We ran harmonic transition-state theory on rev-vdW-DF2 on hydrogen loss from adsorbed SiH3CH3 (SiH3CH3* → SiH2CH3* + H*) on the Si/Ti-terminated C54-TiSi2(131) slab with bulk axes a < b < c (remark: this method missed its lab check on barriers) and found that its log₁₀ of the forward rate constant kf (s⁻¹) at 200 °C is 12.5, its log₁₀ of the forward rate constant kf (s⁻¹) at 300 °C is 12.5, its log₁₀ of the forward rate constant kf (s⁻¹) at 400 °C is 12.5, its 300 °C reverse rate constant per site at unit coverages, log10(k/s⁻¹) is 7.3 and its log₁₀ of the surface reaction probability per collision from the gas phase at 300 °C is 0.0.
When N2H4* dissociation to NH2NH* + H* on CH3/Ru(0001) with 5.9 CH3 species/nm² (periodic surface cell of 1.02 square nanometres) is calculated with optB88-vdW//rev-vdW-DF2 (remark: the same calculation in rev-vdW-DF2 missed its lab check on clean surfaces' barriers; any barrier to entering the layer is left out), the transition-state energy referenced to the vapor-phase reactant is -0.51 eV.
We ran HSE on a complex of Cl incorporated on the O sublattice and C incorporated on the O sublattice (Cl_O–C_O) in monoclinic zirconia (space group P2_1/c, No. 14) (charge -2, spin 1/2, on the O site with 4 Zr at a mean 2.21 Å and the O site with 3 Zr at a mean 2.09 Å, about C1 symmetry, nucleus: O with 4 Zr at 2.11 to 2.31 Å, 2.11 Å from the atom with the most spin) and found that its ¹⁷O A_iso is 1.72 MHz, its anisotropic ¹⁷O hyperfine coupling constant b (A∥ = a + 2b) is -6.54 MHz, its nuclear quadrupole coupling constant of ¹⁷O is -0.38 MHz, its EFG asymmetry (Vxx − Vyy)/Vzz is 0.14, its net spin within the atom's Voronoi cell is 0.071 electrons and its p contribution to the site's PAW-sphere spin magnetisation is 0.014 electrons.
When the gas-phase reaction CH3C(CH3)NCHCH2 → CH3C(CH3)N + CH2CH is calculated with optB88-vdW//PBE0-D3(BJ) (remark: not checked against measurements), the ΔH_298K of reaction is 358.3 kJ/mol.
We ran r2SCAN+rVV10 on the band of the O-H stretch of hydrogen-bonded OH bonded to Hf and Si (one mode per cell) at the reacting site after the step O-H* + HfCl4 → O-HfCl3* + HCl on α-quartz SiO2(0001) with 9.7 geminal silanols per nm² (1.4 nm² cell) (remark: the product may have lower forms) and found that its average length of the stretching bonds is 0.991 Å, its longitudinal interatomic force constant (Cartesian IFC) of the bond is 37.4 eV/Å² and its hydrogen-to-oxygen distance in the hydrogen bond is 1.87 Å.
We ran PBEsol on HSE06 geometries on a complex of a P vacancy and Mg incorporated on the In sublattice (V_P–Mg_In) in zinc blende indium phosphide (charge +1, spin 1/2, about C3v symmetry, nucleus: P with 4 In at 2.55 to 2.56 Å, 6.29 Å from the atom with the most spin, mean of 3 alike) (remark: this charge is never the stable one) and found that its net spin within the atom's Voronoi cell is 0.009 electrons.
When a Zn atom (bonded to 4 O; 2.93 Å from the defect) at interstitial H (charge +1; as a hydroxyl; nearest metals In at 2.4 Å, Zn at 2.4 Å, Zn at 2.5 Å, Zn at 2.6 Å and Zn at 2.7 Å) in amorphous In-Ga-Zn oxide (In:Ga:Zn = 2:1:3) is calculated with r²SCAN (remark: not checked against measurements; a learned potential made the glass; without the cell's charged background, about 0.2 eV higher per unit of positive charge; with the core hole its sign may differ), the Zn 1s BE shift (initial state only) vs. mean Zn BE of the defect-free film is 0.40 eV and the defect-induced initial-state shift in the Zn 1s binding energy of the same atom is -0.03 eV.
When cluster of 2 Pd atoms on Rh(111) (putative global minimum, unreacted with the surface) is calculated with r2SCAN+rVV10 (remark: this method missed its lab check; the slab's magnetism may be an artefact), the Eb/n relative to isolated adatoms (positive = attractive) is 0.15 eV, the energy to remove one atom from the cluster as an isolated adatom is 0.29 eV and the binding energy per atom relative to free atoms (positive = bound) is 3.86 eV.
We ran ωB97M-V/SMD//B3LYP-D4 on the first transition state in the aqueous cleavage of the Si-F bond of Si(OH)3-F by water (no further explicit waters, etchant at 1 mol/L, associative path; at this point: Si-O forms) and found that its WBI of the Si–F bond to the leaving group is 0.59, its intrinsic atomic orbital (IAO) charge on the Si center is 1.99 e, its leaving F atom charge (IAO) is -0.60 e and its Wiberg index for the partially formed Si-O bond is 0.11.
We ran RPBE on r2SCAN+rVV10 geometries on a short-circuited metal-insulator-metal stack (metal: Mo(110), insulator: wurtzite Al0.67Sc0.33N(0001)) (8 cation planes thick, ordered alloy with zigzag chains of the rarer cation, bcc Mo strained to fit the film, single domain, with In in place of all the outermost cations at its top interface, polarized away from the top interface) (remark: the same calculation in HSE06 missed its lab check; an interface reacted) and found that its conduction-band offset from the electrode Fermi level (P away from the interface) is 1.29 eV, its electron Schottky barrier height with polarization pointing toward the interface is 1.20 eV, its p-type SBH (polarization away from the interface) is 1.57 eV and its hole barrier height for polarization directed toward the interface is 1.65 eV.
We ran r²SCAN on a complex of C on the Si site and B incorporated on the Si sublattice (C_Si–B_Si) in 3C-silicon carbide (space group F-43m, No. 216) (3C polytype, charge +1, Cs symmetry, local vibrational mode: the 6th highest of 6, mostly of atoms other than the defect's C and B, in a phonon gap) (remark: its lab check passed, but had no case like this; the structure may be metastable in r2SCAN) and found that its wave number within the harmonic approximation is 670 cm^-1 and its harmonic local-mode frequency with boron-10 substituted for the defect's boron-11 atom is 672 cm^-1.
We ran DD-PBE0 on HSE06 geometries on a complex of a B vacancy and O incorporated on the N sublattice (V_B–O_N) in h-boron nitride (experimental lattice parameters, charge state -1, S = 1/2, approximately C_2v symmetry) and found that its total spin population on the B atoms is 0.01 electrons, its total spin population on the N atoms is 0.99 electrons and its total spin population on the O atoms is 0.00 electrons.
When the Ir(111) surface step CH3CH2OH(a) → CH2CH2OH(a) + H(a) (1.9 MeCp/nm² preadsorbed) (periodic surface cell of 1.61 square nanometres) is calculated with harmonic transition-state theory on r2SCAN+rVV10//rev-vdW-DF2 (remark: the same calculation in rev-vdW-DF2 missed its lab check on clean surfaces' barriers; any barrier to entering the layer is left out), the log10 of the reactive sticking probability at 300 °C, assuming no blocking by the layer is -3.5.
When GaSb (F-43m) with Si on 1.56% of the Ga sites (2.7×10²⁰ cm⁻³) (periodic array of neutral dopants, at the undoped r2SCAN+rVV10 lattice, no spin-orbit coupling) is calculated with LAK on r2SCAN geometries (remark: not checked against measurements), the change in VBM energy due to doping, with the host atom cores as reference is -0.026 eV, the spectral weight retained by the valence band edge is 99 %, the Si contribution to the valence band maximum is 0.1 %, the ΔEC on doping (host-core aligned) is -0.116 eV, the Bloch spectral weight of the CB edge is 61 % and the Si character at the bottom of the conduction band is 5.5 %.
When the reaction Hf* + 4 F* + 4 Hhfac(g) → Hf vacancy + Hf(hfac)4(g) + 4 HF(g) at a top Hf atom (originally bonded to 6 F) on (-111) surface of HfF4 (in-plane supercell area: 1.78 nm2) is calculated with ωB97M-V//r2SCAN+rVV10 (remark: r2SCAN+rVV10 missed its lab check on which materials etch), the net reaction energy per atom removed is 1.98 eV.
We ran GGA-PBEsol on Mg replacing Si at the (114)[1-10] STGB in C11b WSi2 (one segregated atom for every 0.82 nm² of boundary) (remark: not checked against measurements) and found that its change in ideal work of separation per segregant atom, Rice-Wang thermodynamic model, segregant at its most favourable site on either fracture surface (negative if embrittling) is -0.98 eV.